{"compound": "Cu₃Pd₄Fe", "space_group": "P4/mmm", "method": "r²SCAN", "mean imaginary part of the interband dielectric function from 800 to 2500 nm": 44}
{"compound": "CsEuS2", "space_group": "R-3m", "method": "r²SCAN+rVV10", "mean imaginary part of the interband dielectric function from 800 to 2500 nm": 2.4}
{"compound": "Sc₅Ge₂Bi₂", "space_group": "Cmce", "method": "r²SCAN", "mean imaginary part of the interband dielectric function from 800 to 2500 nm": 21}
{"compound": "Ir₄TaY₂Ge₃", "space_group": "P4̄m2", "method": "r²SCAN", "mean imaginary part of the interband dielectric function from 800 to 2500 nm": 25}
{"compound": "Y₄Ca₂Sb₃N₂", "space_group": "I4/mmm", "method": "r²SCAN+rVV10", "mean imaginary part of the interband dielectric function from 800 to 2500 nm": 5.5}
{"compound": "La2Rh3AuSb4", "space_group": "P-4m2", "method": "r²SCAN", "mean imaginary part of the interband dielectric function from 800 to 2500 nm": 25}
{"compound": "Ta₂TiB₄", "space_group": "Immm", "method": "r²SCAN", "mean imaginary part of the interband dielectric function from 800 to 2500 nm": 35}
{"compound": "Zr₂CP", "space_group": "R3̄m", "method": "r²SCAN", "mean imaginary part of the interband dielectric function from 800 to 2500 nm": 7.6}